Simulation summary

DFT-r2SCAN predicts that triclinic NbSe2Br2 in P-1 has a r²SCAN bandgap excluding SOC of 1.18 eV. DFT-r2SCAN gives C17H14ClNO2 in P-1 a r²SCAN bandgap excluding SOC of 2.77 eV. DFT-r2SCAN predicts that orthorhombic RbSiH5 in Ima2 has a r²SCAN bandgap excluding SOC of 2.74 eV. DFT-r2SCAN predicts that triclinic C19H15N3O3 in P-1 has a r²SCAN bandgap excluding SOC of 2.45 eV. DFT-r2SCAN gives CaN2F2 in C2/m a r²SCAN bandgap excluding SOC of 6.66 eV. DFT-r2SCAN gives monoclinic RbSi3BO8 in C2 a r²SCAN bandgap excluding SOC of 5.88 eV. DFT-r2SCAN gives Cs2Tl2CdF6 in C2/m a r²SCAN bandgap excluding SOC of 4.25 eV. DFT-r2SCAN predicts that BaSiTeO6 in P312 has a r²SCAN bandgap excluding SOC of 4.19 eV. DFT-r2SCAN gives hexagonal ZnBaOSe in P63mc a r²SCAN bandgap excluding SOC of 2.52 eV. DFT-r2SCAN predicts that monoclinic C10H4Cl4N2O2 in C2/c has a r²SCAN bandgap excluding SOC of 2.88 eV. DFT-r2SCAN gives GeO2 in I-42d a r²SCAN bandgap excluding SOC of 4.56 eV. When GeO2 (rutile, P42/mnm) is measured, the band gap is 4.6 eV. DFT-r2SCAN gives rhombohedral AuSr2N in R-3m a r²SCAN bandgap excluding SOC of 0.77 eV. DFT-r2SCAN gives triclinic C16H28Cl2N4PdS2 in P-1 a r²SCAN bandgap excluding SOC of 3.05 eV. DFT-r2SCAN gives BaB2O4 in Imma a r²SCAN bandgap excluding SOC of 5.58 eV. Experiment gives BaB2O4 (β, R3c) a band gap of 6.2 eV. DFT-r2SCAN gives Rb2NaScF6 in Fm-3m a r²SCAN bandgap excluding SOC of 7.82 eV. DFT-r2SCAN predicts that Tl2Rh2SnO6 in C2/m has a r²SCAN bandgap excluding SOC of 0.82 eV. DFT-r2SCAN gives Ba4SbAsCl2 in P2/m a r²SCAN bandgap excluding SOC of 1.05 eV. DFT-r2SCAN gives orthorhombic NaGaH4 (sodium tetrahydridogallate) in Cmcm a r²SCAN bandgap excluding SOC of 5.33 eV. DFT-r2SCAN gives cubic ScKFr2Cl6 in Fm-3m a r²SCAN bandgap excluding SOC of 4.55 eV. DFT-r2SCAN predicts that tetragonal ZrBaLi2S4 in I-42m has a r²SCAN bandgap excluding SOC of 3.05 eV. DFT-r2SCAN gives triclinic C11H17N5S2 in P-1 a r²SCAN bandgap excluding SOC of 2.38 eV. DFT-r2SCAN gives trigonal U2YK3O9 in P-3m1 a r²SCAN bandgap excluding SOC of 2.24 eV. DFT-r2SCAN predicts that cubic RbCs2AsCl6 in Fm-3m has a r²SCAN bandgap excluding SOC of 3.68 eV. DFT-r2SCAN predicts that triclinic C15H18N2O5 in P-1 has a r²SCAN bandgap excluding SOC of 2.73 eV.